Simulation summary

Within r²SCAN-D4//rev-vdW-DF2, solid Ti(C12H21Si)2(NH2) (C12H21Si has SMILES Cc1c(C)c([Si](C)(C)C)[c-](C)c1C) (molecular solid, space group: P-1, formula units per primitive cell: 2) (remark: the same calculation in rev-vdW-DF2 missed its lab check on differences between like compounds) is found to have a static sublimation energy (no vibrations) of 132.6 kJ/mol, a sublimation enthalpy at 298 K (estimated as the static energy minus 2RT) of 127.6 kJ/mol and a D4 dispersion part of the static sublimation energy of 95.6 kJ/mol.
Within rev-vdW-DF2, the sublimation 2 Ho(O2CtBu)3(s) → Ho2C30H54O12(g) (chain structure, space group P63/m, an ordered model of a disordered crystal) (remark: this method missed its lab check on differences between like compounds; the volume may be wrong, to judge by measurements; this functional's sublimation energies depend on the pseudopotentials) is found to have a static sublimation energy (no vibrations) of 302.0 kJ/mol and a sublimation enthalpy at 298 K of 297.4 kJ/mol.
Within r²SCAN+rVV10//rev-vdW-DF2, solid C19H46N3SbSi3 (SMILES CC(C)(C)[N]1[Sb]2[N](C(C)(C)C)[Si](C)(C)C([Si]1(C)C)[Si](C)(C)[N]2C(C)(C)C) (molecular solid, space group: P21/c, formula units per primitive cell: 4) (remark: the same calculation in rev-vdW-DF2 missed its lab check on differences between like compounds) is found to have a static sublimation energy (no vibrations) of 142.7 kJ/mol and a sublimation enthalpy at 298 K (estimated as the static energy minus 2RT) of 137.8 kJ/mol.
the sublimation 1/2 Ga2(C5H4N)2(Me)4(s) → GaC7H10N(g) (C5H4N has SMILES [c-]1ccccn1) (molecular crystal, space group C2/c, 4 formula units per primitive cell, an ordered model of a disordered crystal) was studied in PBE0-D4//rev-vdW-DF2 (remark: the same calculation in rev-vdW-DF2 missed its lab check on differences between like compounds), where its static sublimation energy (no vibrations) equals 173.7 kJ/mol and its sublimation enthalpy at 298 K equals 165.5 kJ/mol.
Within PBE0-D4//rev-vdW-DF2, the sublimation 1/2 Ta2(C3H9NSi)2(NMe2)6(s) → TaC9H27N4Si(g) (C3H9NSi has SMILES C[Si](C)(C)[N-2]) (molecular solid, space group: P-1, formula units per primitive cell: 6) (remark: the same calculation in rev-vdW-DF2 missed its lab check on differences between like compounds) is found to have a static sublimation energy (no vibrations) of 117.3 kJ/mol and a sublimation enthalpy at 298 K (estimated as the static energy minus 2RT) of 112.3 kJ/mol.
Within rev-vdW-DF2, solid Zr(C20H29)(C7H7) (C20H29 has SMILES c1c(C2CCCC2)c[c-](C2CCCC2)c1C1CCCC1, C7H7 has SMILES C1=CC=C[CH-]C=C1) (molecular crystal, space group Pna21, 8 formula units per primitive cell, an ordered model of a disordered crystal) (remark: this method missed its lab check on differences between like compounds; this functional's sublimation energies depend on the pseudopotentials) is found to have a static sublimation energy (no vibrations) of 170.3 kJ/mol, a sublimation enthalpy at 298 K (estimated as the static energy minus 2RT) of 165.3 kJ/mol, an energy to separate the crystal into unrelaxed molecules of 178.4 kJ/mol and an energy change of a free molecule on relaxing from its shape in the crystal of -8.1 kJ/mol.
solid C12H28GeN2S2Se (SMILES CN(C)CC(C)(C)[S][Ge]1([Se-])[S]C(C)(C)C[N+]1(C)C) (molecular solid, space group: P21/c, formula units per primitive cell: 4) was studied in r²SCAN-D4//rev-vdW-DF2 (remark: the same calculation in rev-vdW-DF2 missed its lab check on differences between like compounds), where its static sublimation energy (no vibrations) equals 127.1 kJ/mol, its sublimation enthalpy at 298 K (estimated as the static energy minus 2RT) equals 122.1 kJ/mol and its D4 dispersion part of the static sublimation energy equals 75.6 kJ/mol.
Within rev-vdW-DF2, solid Fe(C18H26Si) (C18H26Si has SMILES CC1(C)C=C[C-]([Si](C)(C)[C-]2C=CC(C)(C)C=C2)C=C1) (molecular solid, space group: P21/c, formula units per primitive cell: 4) (remark: this method missed its lab check on differences between like compounds; this functional's sublimation energies depend on the pseudopotentials) is found to have a static sublimation energy (no vibrations) of 106.8 kJ/mol, a sublimation enthalpy at 298 K (estimated as the static energy minus 2RT) of 101.8 kJ/mol, an energy to separate the crystal into unrelaxed molecules of 110.1 kJ/mol and an energy change of a free molecule on relaxing from its shape in the crystal of -3.3 kJ/mol.
Within rev-vdW-DF2, solid Hf(C17H29)(C7H7) (C17H29 has SMILES CC(C)(C)c1cc(C(C)(C)C)[c-](C(C)(C)C)c1, C7H7 has SMILES C1=CC=C[CH-]C=C1) (hypothetical molecular crystal built by substitution into the Zr analogue's structure, P21/c, 4 f.u. per primitive cell) (remark: this method missed its lab check on differences between like compounds; this functional's sublimation energies depend on the pseudopotentials) is found to have a static sublimation energy (no vibrations) of 132.9 kJ/mol, a sublimation enthalpy at 298 K (estimated as the static energy minus 2RT) of 128.0 kJ/mol, an energy to separate the crystal into unrelaxed molecules of 138.4 kJ/mol and an energy change of a free molecule on relaxing from its shape in the crystal of -5.5 kJ/mol.
solid Yb(C2H12B2N)2(thf)2 (C2H12B2N has SMILES [BH3-][N+]([BH3-])(C)C) (molecular solid, space group: P21/c, formula units per primitive cell: 4) was studied in r²SCAN-D4//rev-vdW-DF2 (remark: the same calculation in rev-vdW-DF2 missed its lab check on differences between like compounds; the crystal's bond lengths may be wrong, to judge by measurements), where its static sublimation energy (no vibrations) equals 129.6 kJ/mol, its sublimation enthalpy at 298 K (estimated as the static energy minus 2RT) equals 124.6 kJ/mol and its D4 dispersion part of the static sublimation energy equals 78.6 kJ/mol.
Within rev-vdW-DF2, solid Zr(iPr-amd)2Cl2 (molecular solid, space group: P21/c, formula units per primitive cell: 8) (remark: this method missed its lab check on differences between like compounds; this functional's sublimation energies depend on the pseudopotentials) is found to have a static sublimation energy (no vibrations) of 139.7 kJ/mol, a sublimation enthalpy at 298 K (estimated as the static energy minus 2RT) of 134.7 kJ/mol, an energy to separate the crystal into unrelaxed molecules of 154.1 kJ/mol and an energy change of a free molecule on relaxing from its shape in the crystal of -14.4 kJ/mol.
Within PBE0-D4//rev-vdW-DF2, solid Fe(C8H13SeSi)(C5H5) (C8H13SeSi has SMILES C[Si](C)(C)[Se]c1ccc[cH-]1) (molecular crystal, space group Pnma, 4 formula units per primitive cell) (remark: the same calculation in rev-vdW-DF2 missed its lab check on differences between like compounds) is found to have a static sublimation energy (no vibrations) of 104.8 kJ/mol, a sublimation enthalpy at 298 K of 99.8 kJ/mol and a D4 dispersion part of the static sublimation energy of 114.4 kJ/mol.